Computed values

Task: estimate the HSE06 hybrid DFT result for a (100)-oriented surface of Ga1 In2 Se1 Te2 (space group #107) (t<sub>film</sub> = 6.3 Å) (remark: doubtful: it includes the strain energy of another functional's geometry).
Answer: surface energy 0.24 J/m^2

Task: estimate the HSE06 hybrid DFT result for a (11-20)-oriented surface of ordered In<sub>0.5</sub>Al<sub>0.5</sub>As<sub>0.5</sub>Sb<sub>0.5</sub> (space group #156) (t<sub>film</sub> = 6.5 Å).
Answer: surface energy 0.48 J/m^2